DFT results

MACE-MPA-0 (machine-learned potential) run on TiV2W [Immm], -3% biaxial strain in the (100) plane, other dimensions held finished: strain energy = 35.62 meV per atom, average in-plane stress (σxx + σyy)/2 (tensile > 0) = -13.79 GPa
PBEsol run on RhSbS [Pmn21, #31], uniaxial [100] strain of -0.75% finished: mean density of states in a window of roughly ±0.2 eV centred on EF = 0.056 states/eV per atom, strain energy = 0.472 meV per atom, uniaxial stress (tension positive) = -0.988 GPa
TM run on Mn2RuGa [P4/mmm] finished: mean density of states in a window of roughly ±0.4 eV centred on EF = 0.628 states/eV per atom, maximum site-projected spin moment = 3.207 Bohr magnetons
HSE06+D3(BJ) run on PtTaSe4 [C2/c, #15] (remark: doubtful: the cell's symmetry or starting geometry may have kept it from a lower structure) finished: mean density of states in a window of roughly ±0.4 eV centred on EF = 0.331 states/eV per atom